1. Y₄BiTe₃ (space group I4/mmm, #139): r²SCAN+rVV10 theoretical band gap 0.00 eV
2. breithauptite (NiSb) (space group P6₃/mmc, #194), (10-10) face: DFT-r2SCAN (remark: on (10−10), next to Ni and Sb) r2SCAN energy of H₂ fragments coadsorbed on neighboring sites 0.22 eV
3. HfTi3N2 (space group Amm2), (013) surface: DFT-r2SCAN surface formation energy 2.38 J/m^2
4. La₁₅ScSi₂₄O₇₂ (space group P1, #1): DFT-r2SCAN cell volume per atom 14.3 Å3/atom
5. Ba₃SrTi₄O₁₂ (space group I4mm, #107): r²SCAN+rVV10 ρ 5.84 g/cm3, decomposition energy (negative if stable) 5 meV atom⁻¹, energy of cohesion 6.62 eV per atom
6. Tb₄Pd₄Tl₂H (space group Amm2, #38), spin polarization neglected: DFT-r2SCAN cell volume per atom 20.4 Å3/atom
7. Ga₇AlO₁₂ (space group P-1, #2): DFT-r2SCAN shear modulus 84 GPa, tensile modulus 218 GPa
8. wurtzite MgS (space group P63mc): DFT-r2SCAN electronic dielectric permittivity ε_el (r2SCAN meta-GGA) 3.76 [measured: MgS (rock salt, Fm-3m): electronic permittivity 5.1]